Within r²SCAN, interstitial B at the Σ7 (321)[-111] symmetric tilt grain boundary in CsCl-type RuAl (most stable interstitial site, one solute atom per 1.00 nm²) (remark: not checked against measurements) is found to have an E_segr vs interstitial solute in bulk RuAl (<0 = bound) of -1.48 eV.